Calculated properties

compound; symmetry; case; method; remark; result
vacancy-ordered double perovskite cesium tin(IV) iodide; -; +1.5% biaxial strain in the (001) plane; PBEsol+D3; without LO-TO splitting; highest zone-center phonon 164 cm-1
Na6Mn2FeO6; C2/c; -; PBE+U; -; volume 13.8 Å³/atom